{"compound": "H_i in amorphous InGaZnO4 generated with a cooling rate of 270 K/ps", "system": "number of atoms: 168, sample index: 8, Fermi level: CBM, reference: ½H2", "method": "HSE06", "remark": "a learned potential made the glass; the activation energy is too high, to judge by measurements", "lowest formation energy plus long-range migration barrier (charge +1) [eV]": 0.27}
{"compound": "CO2* → CO* + O* step on an Ru(0001) surface pre-dosed with 9.8 CO per nm²", "system": "1.02 nm² surface supercell", "method": "harmonic transition-state theory on r2SCAN+rVV10//rev-vdW-DF2", "remark": "the same calculation in rev-vdW-DF2 missed its lab check on clean surfaces' barriers; the barrier may be too high, as the path starts above the reactants' lowest state; any barrier to entering the layer is left out", "log10 of the reaction probability per collision from the gas (300 °C, if the layer doesn't block it)": -4.6}
{"compound": "wurtzite Al0.75Sc0.25N with O on 12.5% of the anion sites and compensating vacancies on 4.17% of the cation sites", "system": "stress-free, one quasi-random Al34Sc12N42O6 cell, single domain", "method": "PBEsol", "remark": "not checked against measurements", "piezoelectric constant e33 [C/m²]": 2.11, "piezoelectric constant e31 [C/m²]": -0.61, "piezoelectric constant e15 [C/m²]": -0.25, "piezoelectric constant e31,f of a clamped film [C/m²]": -1.75}
{"compound": "Heusler MgNi2Sn", "method": "r2SCAN", "remark": "not checked against measurements", "product ρλ of resistivity and mean free path (constant mean free path) [×10⁻¹⁶ Ω m²]": 8.21}
{"compound": "NH2/NH-terminated amorphous Si3N4 (4.3 NH2/nm², 4.3 NH/nm²)", "system": "MoCl5 adsorbed on a full inhibitor layer of CF3C2H4SH (bound by CF3C2H4SH + NH2* → C3H4SF3* + NH3; 3.4 per nm²), 1.16 nm² surface unit cell", "method": "r2SCAN+rVV10", "remark": "one patch of a glass that a learned potential made; the slab has a lower form", "shortest distance from the molecule's Mo to an inhibitor's F [Å]": 3.01, "height of the precursor's Mo above the undisturbed layer's top heavy atom [Å]": 0.5, "net Bader charge of the adsorbed molecule [e]": 0.01}
{"compound": "silicon", "space_group": "Fd-3m, no. 227", "system": "Si PKA, E_PKA = 11.9 eV, one run, T = 0 K, 144 atoms, CN = 4 (Si), initial velocity along [0.69 1 -0.38], 54° off the PKA→bonded neighbor vector, impact parameter b = 1.2 Å to Si 4.3 Å ahead", "method": "r2SCAN molecular dynamics", "potential energy over the perfect crystal's (at 3.75 fs) [eV]": 0.64, "potential energy over the perfect crystal's (at 5.03 fs) [eV]": 1.05, "potential energy over the perfect crystal's (at 7.67 fs) [eV]": 1.98, "potential energy over the perfect crystal's (at 11.87 fs) [eV]": 3.18, "potential energy over the perfect crystal's (at 16.39 fs) [eV]": 3.81, "potential energy over the perfect crystal's (at 24.54 fs) [eV]": 5.20}
{"compound": "amorphous InGaZnO_x (In/Ga/Zn molar ratio 2/2/1)", "system": "In atom (with a share of the trapped electrons; neighbours O at 2.18, 2.19, 2.22, 2.25 and 2.32 Å; nearest metal In at 2.86 Å; 4.14 Å from the defect) at interstitial H (charge -1; as a hydroxyl; nearest metals Ga at 2.3 Å, In at 2.4 Å, In at 2.4 Å, Zn at 2.5 Å and Ga at 2.5 Å)", "method": "r2SCAN", "remark": "a learned potential made the glass; it may ionize in a larger cell; metals trap two of the electrons, and in HSE06 such forms are almost never as stable as charge +1", "gain of s electrons in the atom's sphere (relative to the same atom without the defect)": 0.09}
{"compound": "second transition state of NH3-aided water attack on the SiO2 model cluster Si(OH)2F-OSi(OH)3 in aqueous solution (Si–O cleavage pathway)", "system": "3 further explicit waters, etchant at 1 mol/L, associative path; at this point: 2 H transfers", "method": "ωB97M-V/SMD//B3LYP-D4", "Si-O Wiberg bond order (bond to the leaving group)": 0.68, "intrinsic atomic orbital charge on the central Si [e]": 1.92, "intrinsic atomic orbital charge on the leaving O [e]": -1.03}
{"compound": "the gas-phase dissociation InMe(nPr)⁺ → In(nPr) + CH3⁺", "method": "ωB97M-V//ωB97X-D3(BJ)", "remark": "not checked against measurements", "dissociation energy at 0 K [eV]": 5.26}
{"compound": "amorphous HfO2 surface with an OH density of 6.7 nm⁻²", "system": "pyrrole adsorbed, 1.19 nm² surface unit cell", "method": "transition-state theory on HSE06-D3(BJ)//r2SCAN+rVV10", "remark": "not checked against measurements; one patch of a glass that a learned potential made", "Arrhenius activation energy of molecular desorption (250 °C) [eV]": 0.84, "log10 of the rate constant of molecular desorption in s⁻¹ (150 °C)": 6.6, "log10 of the rate constant of molecular desorption in s⁻¹ (250 °C)": 8.5, "log10 of the rate constant of molecular desorption in s⁻¹ (350 °C)": 9.8, "log10 of the rate constant of molecular desorption in s⁻¹ (450 °C)": 10.7}
{"compound": "the gas-phase dissociative ionization e⁻ + NbOBr → NbO + Br⁺ + 2 e⁻", "method": "ωB97M-V//ωB97X-D3(BJ)", "remark": "not checked against measurements", "thermochemical threshold energy at 0 K [eV]": 15.58}
{"compound": "zinc-blende InP", "space_group": "F-43m", "system": "interstitial B", "method": "HSE06", "distance from the B atom to its nearest neighbour, P (charge +3) [Å]": 1.94, "distance from the B atom to its nearest neighbour, P (charge +1) [Å]": 1.73, "distance from the B atom to its nearest neighbour, P (charge 0) [Å]": 1.78}
{"compound": "the reaction CH2C(CH)O* → CH2C(C)O* + H* on Rh(111)", "method": "rev-vdW-DF2", "C-H distance in the transition state (breaking bond) [Å]": 1.55, "magnitude of the transition state's imaginary frequency (rigid slab) [cm-1]": 688, "net Bader charge on the adsorbate in the transition state [e]": -0.43, "zero-point correction to the forward barrier [eV]": -0.15}
{"compound": "germanium", "system": "substitutional tin atom (SnGe), at the measured lattice, charge 0, atom: Ge with 3 Ge at 2.44 Å and 1 Sn at 2.58 Å, 2.6 Å from the defect", "method": "HSE06 ΔSCF on r2SCAN geometries", "remark": "such values missed their lab check; one k-point can split like atoms by about 0.3 eV", "core-level Ge 2p binding-energy shift (relative to the perfect crystal) [eV]": -0.11}
{"compound": "low-cristobalite SiO2 (101) facet terminated by single silanols at 4.9/nm²", "system": "C atom (in C6H17HfN2O2; bonded to 2 H, N and C; one of 2 alike) of the adsorbed product of the step O-Hf(NEtMe)3* + H2O2 → O-Hf(NEtMe)2(OOH)* + HNEtMe (earlier: Hf(NEtMe)4 binds at O-H and loses NEtMe as HNEtMe), adsorbate coverage of 0.61 per nm²", "method": "HSE06 ΔSCF on r2SCAN+rVV10 geometries", "remark": "not checked against measurements; the product may have lower forms", "core-level C 1s binding-energy shift (relative to C bonded to 2 H, N and C in gaseous Hf(NEtMe)4) [eV]": -0.20}
{"compound": "hydroxylated (-111) surface of monoclinic ZrO2 with 4.5 bridging OH groups per nm²", "system": "surface O atom (bonded to H, O and Zr; donating an H bond to F; 0.2 Å above the adsorbate-free surface's top heavy atom) beside reacted F2 (split into 2 × F (on Zr)), adsorbate coverage of 0.75 per nm²", "method": "r2SCAN+rVV10", "remark": "other products may be lower", "bond length O-H [Å]": 1.01, "bond length O-O [Å]": 1.46, "bond length O-Zr [Å]": 2.28, "hydrogen-bond length from H to its acceptor (donated to F) [Å]": 1.56}
{"compound": "O in place of one Cu atom in the top plane of the Cu(100) surface", "system": "O relaxes off the site", "method": "rev-vdW-DF2", "remark": "this method missed its lab check on pure metals", "substitution energy (O taken from gaseous H2O minus H2, Cu returned to solid Cu) [eV]": 0.83, "segregation energy (from the like site 5.4 Å deep, negative if this site is favored) [eV]": -1.72}
{"compound": "the gas-phase dissociative electron attachment e⁻ + c-C4HF7 → C4HF6⁻ (SMILES F[C]1C(F)C(F)(F)C1(F)F) + F", "system": "parent molecule: heptafluorocyclobutane", "method": "PBE0-D3(BJ)//ωB97X-D3(BJ)", "remark": "not checked against measurements", "thermochemical threshold energy at 0 K [eV]": 2.17}
{"compound": "the reactant complex of the gas-phase abstraction AlCl3 + SiCl3 → AlCl2 + SiCl4", "system": "doublet", "method": "ωB97M-V//ωB97X-D3(BJ)", "remark": "not checked against measurements", "enthalpy at 298 K relative to the separated reactants [kJ/mol]": -40.4}
{"compound": "TiCl4/wz-ZnO(10-10), hydroxylated (terminal OH: 3.0 nm⁻², bridging OH: 3.0 nm⁻², H2O: 3.0 nm⁻²)", "system": "non-dissociative adsorption, θ = 0.75 nm⁻²", "method": "RPA+rSE@PBEsol//r2SCAN+rVV10", "remark": "not checked against measurements; partly dissociated, with a bond stretched by over 18%; a bond of the surface opens", "adsorption energy (negative if bound) [eV]": -1.86}
{"compound": "amorphous In-Zn oxide (In:Zn = 1:2)", "system": "O atom (bonded to 1 In and 2 Zn; 3.74 Å from the defect) at interstitial H (charge -1; as a hydroxyl; nearest metals Zn at 2.5 Å, Zn at 2.5 Å, In at 2.5 Å, Zn at 2.6 Å and Zn at 2.8 Å)", "method": "r2SCAN", "remark": "not checked against measurements; a learned potential made the glass; metals trap two of the electrons, and in HSE06 such forms are almost never as stable as charge +1; without the cell's charged background, about 0.2 eV higher per unit of positive charge; with the core hole its sign may differ", "initial-state O 1s binding-energy shift (relative to its element's mean in the defect-free film) [eV]": -0.52, "initial-state O 1s binding-energy shift (relative to the same atom without the defect) [eV]": -0.14}
{"compound": "amorphous Al2O3 with 7.2 OH per nm²", "system": "reaction O-[C10H23Si]* + MoCl5 → O-MoCl4* + [C10H23Si]Cl at a full inhibitor layer of (dimethylamino)dimethyl(octyl)silane (bound by SiMe2(nOct)(NMe2) + H* → SiC10H23* + C2H7N; 2.7 per nm²), less one molecule per cell,, 1.11 nm² cell", "method": "rev-vdW-DF2//r2SCAN+rVV10", "remark": "not checked against measurements; an unconfirmed saddle; energies may be too low, as the slab itself rearranged; one patch of a glass that a learned potential made; the slab has a lower form", "transition-state energy (relative to the separated reactants) [eV]": 0.25, "activation barrier (from the adsorbed state) [eV]": 1.00}
{"compound": "cuprite copper(I) oxide", "system": "ruthenium dopant on a copper site (RuCu)", "method": "HSE06", "distance from the Ru atom to its nearest neighbour, O (charge +1) [Å]": 1.94, "displacement of the Ru atom from the lattice site (charge +1) [Å]": 0.00, "distance from the Ru atom to its nearest neighbour, O (charge 0) [Å]": 1.97, "displacement of the Ru atom from the lattice site (charge 0) [Å]": 0.00, "distance from the Ru atom to its nearest neighbour, O (charge -1) [Å]": 1.97, "displacement of the Ru atom from the lattice site (charge -1) [Å]": 0.02}
{"compound": "gallium nitride", "system": "platinum dopant on a gallium site (PtGa), total magnetization (μB): 2 for q = +1, 3 for q = 0", "method": "HSE06", "remark": "such energies were too low in their lab check", "vertical emission energy if radiative (electron capture at charge +1) [eV]": 1.62, "vertical photoionization energy (electron release from charge 0) [eV]": 2.73, "vertical emission energy if radiative (hole capture at charge 0) [eV]": 0.48, "vertical photoionization energy (hole release from charge +1) [eV]": 1.60}
{"compound": "amorphous Ta2O5 with 4.7 OH per nm²", "system": "MoCl5 adsorbed on a full inhibitor layer of (dimethylamino)trimethylsilane (bound by SiMe3(NMe2) + H* → SiC3H9* + C2H7N; 3.9 per nm²), 1.27 nm² cell, gas at 10 Pa", "method": "transition-state theory on HSE06-D3(BJ)//r2SCAN+rVV10", "remark": "not checked against measurements; one patch of a glass that a learned potential made; the slab has a lower form; with estimated vibrations", "log10 of the equilibrium fractional coverage by the intact molecule, ignoring reactions (400 °C)": -8.6}
{"compound": "gaseous GeMe3I", "system": "name: iodotrimethylgermane", "method": "ωB97M-V//ωB97X-D3(BJ)", "remark": "not checked against measurements; spin-contaminated; probably a little low, as the bonds to iodine come out too short", "anion vertical detachment energy (the anion is in loosely held pieces) [eV]": 3.32}
{"compound": "W", "space_group": "Im-3m", "system": "Pd on W's site at the 1/2⟨111⟩ edge dislocation, Burgers vector 1/2⟨111⟩, line along ⟨112⟩, glide plane (110), one defect per 7.7 Å of line", "method": "RPBE on PBEsol geometries", "remark": "the same calculation in r2SCAN missed its lab check", "binding energy to the dislocation (positive if they attract) [eV]": 1.23}
{"compound": "gas-phase dissociative electron attachment e⁻ + 1-C6H12 → CH2CHCH2CH2⁻ + C2H5", "system": "parent molecule: 1-hexene", "method": "PBE0-D3(BJ)//ωB97X-D3(BJ)", "remark": "not checked against measurements", "thermochemical threshold energy at 0 K [eV]": 3.58}
{"compound": "Pt(111)/Pca2_1-HfO2(111)/Pt(111) junction in short circuit", "system": "6 cation layers thick, fcc Pt strained to match the film, abrupt interfaces, single domain, polarization referenced to cubic fluorite", "method": "r2SCAN+rVV10", "remark": "not checked against measurements; an electrode reconstructed", "out-of-plane polarization in the film's middle as a share of the bulk's [%]": 103}
{"compound": "C in place of one Si atom 1.4 Å below the Si-terminated NiSi2(111) surface", "system": "C relaxes off the site", "method": "BEEF-vdW on rescaled rev-vdW-DF2 geometries", "remark": "the same calculation in rev-vdW-DF2 missed its lab check on pure metals; metastable, as a structure with a displaced host atom lies lower", "substitution energy (C taken from gaseous CH4 minus 2 H2, Si returned to solid Si) [eV]": 4.66}
{"compound": "the gas-phase ion-pair formation e⁻ + ZnEt(nPr) → Zn(nPr)⁺ + C2H5⁻ + e⁻", "method": "CCSD(T)//ωB97X-D3(BJ)", "remark": "not checked against measurements", "thermochemical threshold energy at 0 K [eV]": 9.97}
{"compound": "boron arsenide", "space_group": "F-43m, no. 216", "system": "[100] tensile deformation with full transverse and shear relaxation", "method": "r2SCAN", "true tensile stress (at 1% tensile strain) [GPa]": 2.63, "true tensile stress (at 2.5% tensile strain) [GPa]": 6.57, "true tensile stress (at 5% tensile strain) [GPa]": 13.1, "true tensile stress (at 7.5% tensile strain) [GPa]": 19.4, "true tensile stress (at 10% tensile strain) [GPa]": 25.3, "true tensile stress (at 12.5% tensile strain) [GPa]": 30.9}